Si(100)-(2×1), with one H on each dimer atom, etch step (*Si)2(*SiH)SiF + HF(g) + H2O(g) → (*Si)(*SiH)SiF2 + *SiH + H2O(g) (HF breaking the Si-Si back bond, with H2O as the proton's relay), 1.18 nm² cell / r²SCAN+rVV10 / equilibrium length of the newly formed Si-F bond in the optimized product structure 1.60 Å / equilibrium length of the newly formed Si-H bond in the optimized product structure 1.49 Å
a-SiO2 (1.4 free OH nm⁻²), etch step (*O)3Si(OH) + HF(g) → (*O)3SiF + H2O(g) (HF replacing OH), Si center with Si-O distances of 1.62, 1.64, 1.64 and 1.66 Å before reaction, 1.62 Å bond cleaved, 1.45 nm² simulation cell / r²SCAN+rVV10 (remark: one patch of a glass that a learned potential made; one site of one small amorphous model; other bonds change too; the surface is metastable, as it has a lower form) / Si–F distance of the newly created bond at the product geometry 1.58 Å